{"compound": "hydroxylated monoclinic HfO2(-111), with 2.3 terminal OH and 2.3 bridging OH per nm²", "system": "surface Hf atom (bonded to 6 O, and to N of the adsorbate; 1.6 Å below the adsorbate-free surface's top heavy atom) beside intact adsorbed imidazole, coverage 0.76 per nm²", "method": "r2SCAN ΔSCF on r2SCAN+rVV10 geometries", "remark": "its lab check passed, but had no case like this; less sure for a transition metal in a compound", "Hf 4f7/2 BE shift from the substrate signal [eV]": 0.18, "Hf 4f7/2 initial-state shift vs. the substrate line [eV]": 0.07, "final-state relaxation term in BE(Hf 4f7/2) − BE(substrate Hf 4f7/2) [eV]": 0.11}